DFT results

* zirconium germanate [I4$_1$/amd]: PET-OMat-S+D3(BJ) (machine-learned potential) elastic constant C$_{44}$ 83.97 GPa, ν$_H$ 0.319, longitudinal sound velocity v$_l$ (polycrystalline) 7.608 km/s, transverse acoustic velocity v$_T$ in polycrystalline form 3.926 km/s, Debye temperature derived from elastic moduli 573.3 K
* MnFeSn [Pnma], (001) in-plane biaxial strain of -1.2%: PBEsol a 5.218 angstrom, cell parameter along the b axis 4.111 angstrom, unit cell dimension c 7.977 angstrom, density 8.908 g/cm³, nearest-neighbor distance averaged over all atoms 2.578 angstrom, shortest Mn–neighbor distance in the first coordination shell 2.609 angstrom
* C16 Al$_2$Cu, (100) in-plane biaxial strain of -1.2%: r2SCAN electronic density of states near the Fermi level (within about 0.2 eV) 0.307 states/eV per atom, total energy per atom referenced to zero strain 2.936 meV atom⁻¹, ⟨σ$_∥$⟩ (tension positive) -2.926 GPa
* C$_{24}$H$_{10}$F$_{24}$N$_{10}$Rh$_2$ [P$\bar{1}$]: SevenNet-l3i5+D3(BJ) (machine-learned potential) (remark: without LO-TO splitting) highest Γ-point phonon frequency 3110 cm⁻¹
* Zr$_5$AlC$_2$ [P$\bar{6}$m2]: r2SCAN mean atomic volume 18 Å³/atom
* ordered Cd$_{0.2}$Zn$_{0.8}$O [Immm], uniaxial strain ε = +3% along [010]: r2SCAN total energy per atom referenced to zero strain 3.649 meV atom⁻¹, axial stress under uniaxial loading (tensile positive) 3.560 GPa
* LaMg$_2$Si$_2$ [P$\bar{3}$m1]: SevenNet-0 (machine-learned potential) elastic constant C$_{44}$ 32.00 GPa, ν$_H$ 0.301, longitudinal sound velocity v$_l$ (polycrystalline) 5.035 km/s, transverse acoustic velocity v$_T$ in polycrystalline form 2.684 km/s, Debye temperature derived from elastic moduli 306.3 K
* ordered MgMnS$_{1.5}$Te$_{0.5}$ [Cm], parallel magnetic moments: LDA net magnetization 1.2 μB per atom